## aqueous conversion of [Ni(C3H3O4)(H2O)4]⁺ (octahedral, triplet, ligand bound by 2 carboxyl O, protonated at carboxyl O) to [Ni(C3H3O4)(H2O)5]⁺ (octahedral, triplet, ligand bound by 1 carboxyl O, protonated at carboxyl O), balanced by liquid water; ligand, in any protonation state: malonate
ωB97M-V/SMD//B3LYP-D4 with 12 explicit outer waters and a learned potential's vibrations results
remark: not checked against measurements; unsure by about 10 kJ/mol
standard free energy change ΔG° at 25 °C: 9.0 kJ/mol

## aqueous conversion of [In(NO3)(H2O)5]²⁺ (octahedral, singlet, ligand bound by 1 O) to [In(NO3)(H2O)6]²⁺ (capped trigonal prismatic, singlet, ligand bound by 1 O), balanced by liquid water; ligand, in any protonation state: nitrate
ωB97M-V/SMD//B3LYP-D4 with 12 explicit outer waters and a learned potential's vibrations results
remark: not checked against measurements; unsure by about 10 kJ/mol
standard free energy change ΔG° at 25 °C: 2.0 kJ/mol

## aqueous conversion of [Mg(NO3)(H2O)5]⁺ (octahedral, singlet, ligand bound by 1 O) to [Mg(NO3)(H2O)4]⁺ (octahedral, singlet, ligand bound by 2 O), balanced by liquid water; ligand, in any protonation state: nitrate
PBE0-D3(BJ)/SMD//B3LYP-D4 with no outer waters results
remark: not checked against measurements
standard free energy change ΔG° at 25 °C: 3.6 kJ/mol

## the aqueous conversion of [MoO3(C2H4NO2)]⁻ (distorted trigonal bipyramidal, singlet, ligand bound by 1 O on N and 1 carbonyl O, protonated at amide N) to [MoO3(C2H4NO2)(H2O)]⁻ (octahedral, singlet, ligand bound by 1 O on N and 1 carbonyl O, protonated at amide N), balanced by liquid water; ligand, in any protonation state: acetohydroxamate
ωB97M-V/SMD//B3LYP-D4 with no outer waters results
remark: not checked against measurements
standard free energy change ΔG° at 25 °C: 14.8 kJ/mol

## aqueous conversion of [Zr(H3SiO4)2(OH)2(H2O)3] (pentagonal bipyramidal, singlet, ligand bound by 2 O, protonated at O ×6) to [Zr(H3SiO4)2(OH)2(H2O)] (trigonal bipyramidal, singlet, ligand bound by 2 O, protonated at O ×6), balanced by liquid water; ligand, in any protonation state: silicate
ωB97M-V/SMD//B3LYP-D4 with no outer waters results
remark: not checked against measurements
standard free energy change ΔG° at 25 °C: -3.4 kJ/mol

## the aqueous conversion of [Zr(O2)2(H2O)4] (distorted dodecahedral, singlet, ligand bound by 4 O) to [Zr(HO2)(O2)(OH)(H2O)2] (pentagonal bipyramidal, singlet, ligand bound by 3 O and 1 OH, protonated at coordinated O), balanced by liquid water; ligand, in any protonation state: peroxide
ωB97M-V/SMD//B3LYP-D4 with no outer waters results
remark: not checked against measurements
standard free energy change ΔG° at 25 °C: 4.7 kJ/mol

## aqueous conversion of [Ce(HSO4)(H2O)7]²⁺ (square antiprismatic, doublet, ligand bound by 1 sulfuryl O, protonated at sulfuryl O) to [Ce(HSO4)(H2O)7]²⁺ (capped square antiprismatic, doublet, ligand bound by 2 sulfuryl O, protonated at sulfuryl O), ligand, in any protonation state: sulfate
LC-ωPBE-D3(BJ)/SMD//B3LYP-D4 with no outer waters results
remark: not checked against measurements
standard free energy change ΔG° at 25 °C: 7.8 kJ/mol

## aqueous conversion of [Co(C2H4O7P2)(H2O)3]⁻ (octahedral, quintet, ligand bound by 1 alcohol O and 2 phosphoryl O, protonated at phosphoryl O) to [Co(C2H4O7P2)(H2O)4]⁻ (octahedral, singlet, ligand bound by 2 phosphoryl O, protonated at alcohol O), balanced by liquid water; ligand, in any protonation state: 1-hydroxyethane-1,1-diphosphonate
LC-ωPBE-D3(BJ)/SMD//B3LYP-D4 with no outer waters results
remark: not checked against measurements; a ligand is largely a radical, so the oxidation state is only formal
standard free energy change ΔG° at 25 °C: 34.8 kJ/mol

## aqueous conversion of [WO(C3H4O3)(OH)2(H2O)] (distorted octahedral, singlet, ligand bound by 1 alcohol O and 1 carboxyl O) to [WO2(C3H5O3)(OH)(H2O)] (octahedral, singlet, ligand bound by 1 alcohol OH and 1 carboxyl O, protonated at coordinated alcohol O), balanced by liquid water; ligand, in any protonation state: L-lactate
LC-ωPBE-D3(BJ)/SMD//B3LYP-D4 with no outer waters results
remark: not checked against measurements
standard free energy change ΔG° at 25 °C: 12.1 kJ/mol

## aqueous conversion of [Al(C3H7NO2)(OH)(H2O)4]²⁺ (octahedral, singlet, ligand bound by 1 carboxyl O, protonated at amine N) to [Al(C3H6NO2)(H2O)4]²⁺ (octahedral, singlet, ligand bound by 1 amine N and 1 carboxyl O), balanced by liquid water; ligand, in any protonation state: L-alaninate
r²SCAN-D4/SMD//B3LYP-D4 with no outer waters results
remark: not checked against measurements
standard free energy change ΔG° at 25 °C: 5.3 kJ/mol

## aqueous conversion of [MoO(HO2)(O2)2(H2O)]⁻ (roughly pentagonal bipyramidal, singlet, ligand bound by 5 O, protonated at O) to [MoO(H2O2)(O2)2(OH)]⁻ (pentagonal bipyramidal, singlet, ligand bound by 4 O and 1 OH, protonated at O and coordinated O), balanced by liquid water; ligand, in any protonation state: peroxide
PBE0-D3(BJ)/SMD//B3LYP-D4 with no outer waters results
remark: not checked against measurements
standard free energy change ΔG° at 25 °C: 4.8 kJ/mol

## aqueous conversion of [WO3(C2H4NO2)(OH)]²⁻ (octahedral, singlet, ligand bound by 1 amine N and 1 carboxyl O) to [WO3(C2H4NO2)(OH)]²⁻ (trigonal bipyramidal, singlet, ligand bound by 1 amine N), ligand, in any protonation state: glycinate
ωB97M-V/SMD//B3LYP-D4 with 12 explicit outer waters and a learned potential's vibrations results
remark: not checked against measurements; unsure by about 10 kJ/mol
standard free energy change ΔG° at 25 °C: 50.0 kJ/mol

## aqueous conversion of [YF4(OH)(H2O)2]²⁻ (pentagonal bipyramidal, singlet) to [YF4(OH)(H2O)]²⁻ (octahedral, singlet), liquid water as the balancing species
LC-ωPBE-D3(BJ)/SMD//B3LYP-D4 with no outer waters results
remark: not checked against measurements
standard free energy change ΔG° at 25 °C: -21.0 kJ/mol

## aqueous conversion of [Zn(C2HO4)(H2O)4]⁺ (octahedral, singlet, ligand bound by 2 carboxyl O, protonated at carboxyl O) to [Zn(C2HO4)(H2O)3]⁺ (trigonal bipyramidal, singlet, ligand bound by 2 carboxyl O, protonated at carboxyl O), balanced by liquid water; ligand, in any protonation state: oxalate
LC-ωPBE-D3(BJ)/SMD//B3LYP-D4 with no outer waters results
remark: not checked against measurements
standard free energy change ΔG° at 25 °C: 5.5 kJ/mol

## aqueous conversion of [Ru(C10H12N2O8)(H2O)]⁻ (octahedral, doublet, ligand bound by 2 amine N and 3 carboxyl O) to [Ru(C10H12N2O8)]⁻ (octahedral, doublet, ligand bound by 2 amine N and 4 carboxyl O), balanced by liquid water; ligand, in any protonation state: ethylenediaminetetraacetate
ωB97M-V/SMD//B3LYP-D4 with no outer waters results
remark: not checked against measurements
standard free energy change ΔG° at 25 °C: -17.7 kJ/mol

## aqueous conversion of [Co(NH3)2(H2O)4]²⁺ (octahedral, quartet) to [Co(NH3)2(H2O)2]²⁺ (tetrahedral, quartet), liquid water as the balancing species
r²SCAN-D4/SMD//B3LYP-D4 with no outer waters results
remark: not checked against measurements
standard free energy change ΔG° at 25 °C: 21.5 kJ/mol

## aqueous conversion of [Mg(HPO4)(H2O)5] (octahedral, singlet, ligand bound by 1 phosphoryl O, protonated at phosphoryl O) to [Mg(HPO4)(H2O)4] (octahedral, singlet, ligand bound by 2 phosphoryl O, protonated at phosphoryl O), balanced by liquid water; ligand, in any protonation state: phosphate
LC-ωPBE-D3(BJ)/SMD//B3LYP-D4 with no outer waters results
remark: not checked against measurements
standard free energy change ΔG° at 25 °C: 6.6 kJ/mol

## aqueous conversion of [Sc(HO2)3(H2O)3] (distorted dodecahedral, singlet, ligand bound by 3 O and 2 OH, protonated at O and coordinated O ×2) to [Sc(HO2)3(H2O)2] (pentagonal bipyramidal, singlet, ligand bound by 3 O and 2 OH, protonated at O and coordinated O ×2), balanced by liquid water; ligand, in any protonation state: peroxide
PBE0-D3(BJ)/SMD//B3LYP-D4 with no outer waters results
remark: not checked against measurements
standard free energy change ΔG° at 25 °C: -8.0 kJ/mol

## aqueous conversion of [VO2(H2PO4)(H2O)3] (distorted octahedral, singlet, ligand bound by 1 phosphoryl O, protonated at phosphoryl O ×2) to [VO2(H2PO4)(H2O)2] (trigonal bipyramidal, singlet, ligand bound by 1 phosphoryl O, protonated at phosphoryl O ×2), balanced by liquid water; ligand, in any protonation state: phosphate
LC-ωPBE-D3(BJ)/SMD//B3LYP-D4 with no outer waters results
remark: not checked against measurements
standard free energy change ΔG° at 25 °C: -14.5 kJ/mol

## aqueous conversion of [Ce(H2O)9]⁴⁺ (tricapped trigonal prismatic, singlet) to [Ce(H2O)8]⁴⁺ (square antiprismatic, singlet), liquid water as the balancing species
ωB97M-V/SMD//B3LYP-D4 with no outer waters results
remark: not checked against measurements
standard free energy change ΔG° at 25 °C: 5.7 kJ/mol

## aqueous conversion of [Zr(C2F3O2)(OH)3(H2O)2] (distorted octahedral, singlet, ligand bound by 1 carboxyl O) to [Zr(C2F3O2)(OH)3(H2O)3] (pentagonal bipyramidal, singlet, ligand bound by 1 carboxyl O), balanced by liquid water; ligand, in any protonation state: trifluoroacetate
ωB97M-V/SMD//B3LYP-D4 with no outer waters results
remark: not checked against measurements
standard free energy change ΔG° at 25 °C: 37.7 kJ/mol

## the aqueous conversion of [MoO2(H2PO4)2(OH)(H2O)]⁻ (distorted octahedral, singlet, ligand bound by 2 phosphoryl O, protonated at phosphoryl O ×4) to [MoO2(HPO4)(H2PO4)(H2O)]⁻ (octahedral, singlet, ligand bound by 3 phosphoryl O, protonated at phosphoryl O ×3), balanced by liquid water; ligand, in any protonation state: phosphate
ωB97M-V/SMD//B3LYP-D4 with no outer waters results
remark: not checked against measurements
standard free energy change ΔG° at 25 °C: -2.0 kJ/mol

## aqueous conversion of [Cu(C2H4NO2)(H2O)4]⁺ (octahedral, doublet, ligand bound by 1 amine N and 1 carboxyl O) to [Cu(C2H4NO2)(H2O)3]⁺ (square pyramidal, doublet, ligand bound by 1 amine N and 1 carboxyl O), balanced by liquid water; ligand, in any protonation state: glycinate
LC-ωPBE-D3(BJ)/SMD//B3LYP-D4 with no outer waters results
remark: not checked against measurements
standard free energy change ΔG° at 25 °C: -6.6 kJ/mol

## the aqueous conversion of [RuF3(H2O)3]⁺ (octahedral, triplet) to [RuF3(H2O)4]⁺ (capped octahedral, singlet), balanced by liquid water
ωB97M-V/SMD//B3LYP-D4 with no outer waters results
remark: not checked against measurements
standard free energy change ΔG° at 25 °C: 84.4 kJ/mol

## aqueous conversion of [Co(C3H6NO2)(H2O)4]⁺ (octahedral, quartet, ligand bound by 1 amine N and 1 carboxyl O) to [Co(C3H6NO2)(H2O)3]⁺ (trigonal bipyramidal, quartet, ligand bound by 1 amine N and 1 carboxyl O), balanced by liquid water; ligand, in any protonation state: β-alaninate
ωB97M-V/SMD//B3LYP-D4 with no outer waters results
remark: not checked against measurements
standard free energy change ΔG° at 25 °C: 16.7 kJ/mol

## the aqueous conversion of [Cu(CH5N)(H2O)5]²⁺ (octahedral, doublet, ligand bound by 1 amine N) to [Cu(CH5N)(H2O)4]²⁺ (square pyramidal, doublet, ligand bound by 1 amine N), balanced by liquid water; ligand, in any protonation state: methylamine
PBE0-D3(BJ)/SMD//B3LYP-D4 with no outer waters results
remark: not checked against measurements
standard free energy change ΔG° at 25 °C: 1.6 kJ/mol

## the aqueous conversion of [Ni(C10H12N2O8)(H2O)]²⁻ (octahedral, triplet, ligand bound by 2 amine N and 3 carboxyl O) to [Ni(C10H12N2O8)]²⁻ (octahedral, triplet, ligand bound by 2 amine N and 4 carboxyl O), balanced by liquid water; ligand, in any protonation state: ethylenediaminetetraacetate
PBE0-D3(BJ)/SMD//B3LYP-D4 with no outer waters results
remark: not checked against measurements; a species may have a lower form
standard free energy change ΔG° at 25 °C: -12.9 kJ/mol

## the aqueous conversion of [Bi(H2O2)(OH)(H2O)4]²⁺ (distorted pentagonal pyramidal, singlet, ligand bound by 1 OH, protonated at O and coordinated O) to [Bi(HO2)(H2O)5]²⁺ (pentagonal pyramidal, singlet, ligand bound by 1 O, protonated at O), balanced by liquid water; ligand, in any protonation state: peroxide
LC-ωPBE-D3(BJ)/SMD//B3LYP-D4 with no outer waters results
remark: not checked against measurements
standard free energy change ΔG° at 25 °C: 3.7 kJ/mol

## aqueous conversion of [Ca(NH3)(H2O)7]²⁺ (square antiprismatic, singlet) to [Ca(NH3)(H2O)6]²⁺ (capped octahedral, singlet), liquid water as the balancing species
PBE0-D3(BJ)/SMD//B3LYP-D4 with no outer waters results
remark: not checked against measurements
standard free energy change ΔG° at 25 °C: -0.2 kJ/mol

## aqueous conversion of [NbO(C2O4)(OH)(H2O)2] (distorted octahedral, singlet, ligand bound by 2 carboxyl O) to [NbO(C2O4)(OH)(H2O)3] (pentagonal bipyramidal, singlet, ligand bound by 2 carboxyl O), balanced by liquid water; ligand, in any protonation state: oxalate
ωB97M-V/SMD//B3LYP-D4 with no outer waters results
remark: not checked against measurements
standard free energy change ΔG° at 25 °C: 6.9 kJ/mol

## aqueous conversion of [Ti(SO3)(OH)2(H2O)2] (distorted octahedral, singlet, ligand bound by 2 O) to [Ti(SO3)(OH)2(H2O)3] (octahedral, singlet, ligand bound by 1 O), balanced by liquid water; ligand, in any protonation state: sulfite
LC-ωPBE-D3(BJ)/SMD//B3LYP-D4 with no outer waters results
remark: not checked against measurements
standard free energy change ΔG° at 25 °C: 28.0 kJ/mol

## aqueous process yielding the trigonal-bipyramidal anion [ZrF$_{3}$(OH)$_{2}$]⁻ from the octahedral anion [ZrF$_{3}$(OH)$_{2}$(H$_{2}$O)]⁻ (singlet reactant and product), liquid water as the balancing species
r²SCAN-D4/SMD//B3LYP-D4 with no outer waters results
remark: not checked against measurements
standard free energy change ΔG° at 25 °C: 11.5 kJ/mol